Calculated properties

Q: What does r2SCAN meta-GGA give for Sc2PtAu6 [C2/m]?
A: The reflection dip wavelength λ_dip is 400 nm and the reflectance R(λ_dip) is 46 %.

Task: estimate the r2SCAN+rVV10 result for La6Ge2PSe3 [C2/m].
Answer: ε2^inter(0.5 eV) 1.5, ε2^inter(0.75 eV) 3.2, ε2^inter(1 eV) 7.8, ε2^inter(1.25 eV) 9.2, ε2^inter(1.5 eV) 8.9 and ε2^inter(2 eV) 6.0

Q: What does r2SCAN meta-GGA give for Au5Ga [Cmmm]?
A: The average interband ε₂ between 800 and 2500 nm is 41.

Q: What does r2SCAN shifted to the HSE06 gap give for Hf2ON2 [P1]?
A: The refractive index n for 589 nm light polarised at 45° to the c axis is 2.56, the index of refraction at 589 nm along a principal axis tilted 25° from b is 2.57 and the n (λ = 589 nm, E at 17° to a) is 2.58.

Q: What does r2SCAN meta-GGA give for matlockite-type SrBrF [P4/nmm]?
A: The density of states effective mass for electrons is 0.55 mₑ, the Nc at 300 K is 1e+19 per cm³, the energy of the next conduction band above the lowest one is 0.16 eV, the effective mass (holes) is 5.0 mₑ, the hole DOS effective mass is 8.6 mₑ and the valence-band effective DOS at 300 K is 6.3e+20 per cm³.

Q: What does r2SCAN meta-GGA give for GaRuSbO6 [P42nm]?
A: The largest local spin moment inside an integration sphere is 1.14 μB and the ΔE (lowest non-altermagnetic order minus lowest altermagnetic order) is -5.5 meV per magnetic atom.

Q: What does r2SCAN meta-GGA give for SrLaIr [P21/m]?
A: The ε2^inter(3 eV) is 9.8 and the ε2^inter(5 eV) is 7.3.

Q: What does r2SCAN meta-GGA give for Ca2Pt4Zn3Ge [P-4m2]?
A: The unscreened Drude ħω_p is 4.49 eV, the minimum unscreened plasma energy over polarizations is 3.35 eV, the lowest-energy plasmon is 10.88 eV, the −ε1/ε2 at 633 nm is 0.61, the absorptance averaged over the solar spectrum in the opaque limit is 34 % and the luminous transmittance T_lum for a 10 nm thin film is 29 %.

Q: What does r2SCAN with spin–orbit coupling give for CsRbAgP [Ama2]?
A: The energy separation of the spin-split valence bands is 0.00 meV, the valence-band spin-splitting strength αv is 0.05 eV Å and the conduction band spin-splitting energy is 0.00 meV.

Task: estimate the r2SCAN meta-GGA result for CrFeIr [P-6m2].
Answer: avg. Bader charge (Cr) 0.78 e, avg. Bader charge (Fe) 0.35 e and avg. Bader charge (Ir) -1.13 e

Q: What does r2SCAN meta-GGA give for Pd2AuBi2 [C2/m]?
A: The formation energy is -0.15 eV per atom.

Task: estimate the r2SCAN meta-GGA result for K2CdBe2S4 [C2/m].
Answer: occupation n_3p per K atom 6.0, barycentre of the filled part of the K 3p band referenced to the valence band edge Ev -14.00 eV, occupation n_4d per Cd atom 10, barycentre of the filled part of the Cd 4d band referenced to the valence band edge Ev -8.08 eV, occupation n_3p per S atom 4.9 and barycentre of the filled part of the S 3p band referenced to the valence band edge Ev -2.63 eV